First-principles data

[r2SCAN] MoNi2Si2 [P4/mbm]: enthalpy of formation = -0.43 eV per atom
[HSE06] Cd1 Hf5 [P4/mmm, no. 123], +2% strain along the [100] axis, no transverse cell relaxation: theoretical energy gap = 0.00 eV
[HSE06] Mo1 Ta3 W4 [P4/mmm, no. 123]: average volume per atom = 16.4 Å³ per atom
[PBEsol] Ag1 Pd2 W1 [P4/mmm, no. 123], +1.5% (001) biaxial strain, out-of-plane dimension fixed (remark: without LO-TO splitting): highest-frequency Γ mode without LO–TO splitting = 204 cm⁻¹
[LDA] C4 Cr1 Si1 Ti2 [P3m1, no. 156]: magnetic moment per atom = 0.24 Bohr magnetons per atom
[r2SCAN] ordered Ga0.25Al0.75As0.25P0.5Sb0.25 [Cm, no. 8]: hole effective mass m_h* harmonically averaged over directions = 0.254 mₑ, Γ-point frequency of the computational cell's topmost phonon branch = 404.2 cm⁻¹, mixing enthalpy with respect to R3m GaAl3P3Sb and R3m GaAl3As3Sb = 2.709 meV/atom
[PBEsol] Ca2 Rh3 [Immm, no. 71]: N(E) within ~0.2 eV of E_F = 1.047 states/eV per atom, spin polarisation near the Fermi level = -7.82 %, modulus of rigidity (Hill average) = 34.51 GPa, Young's modulus E in the Hill approximation = 92.81 GPa, highest spin moment of any atom = 0.259 μB, ħω_p (directional average) = 4.880 eV
[r2SCAN] Al1 Fe2 La1 [R-3m, no. 166]: N(E) within ~0.2 eV of E_F = 0.650 states/eV per atom, mean Fermi velocity ⟨v_F⟩ = 3.355 10⁵ m/s, spin polarisation near the Fermi level = -16.62 %, highest spin moment of any atom = 2.471 μB
[r2SCAN] ZrTe [P-6m2], +2.4% biaxial strain in the (10-10) plane, other dimensions held: average nearest-neighbour interatomic distance = 2.969 Å, smallest first-neighbour distance of tellurium = 2.969 Å, longest Te–neighbour distance in the first coordination sphere = 2.983 Å
[HSE06+D3(BJ)] Hf1 S6 Ti1 Zr1 [Cm, no. 8], -1.2% [010] uniaxial strain: theoretical energy gap = 1.27 eV
[HISS+SOC] ordered GaAs0.8Sb0.2 [R3m, no. 160]: theoretical energy gap = 0.62 eV
[PBEsol] YBiO2Se [Cmcm]: mean clamped-ion dielectric constant = 8.644, zero-frequency electronic refractive index (directional average) = 2.940
[PBEsol] Eu4 O4 S1 Se1 [C2/m, no. 12]: average volume per atom = 17.5 Å³ per atom
[PET-OMAD-S (machine-learned potential)] Pt2CuAu [I4/mmm]: bulk modulus B_0 = 216 GPa
[rVV10] Cu1 Ir1 Mg4 Sn2 [P-6m2, no. 187]: N(E) within ~0.2 eV of E_F = 0.314 states/eV per atom
[PBEsol] LiNbTe2 [P63/mmc]: theoretical energy gap = 0.50 eV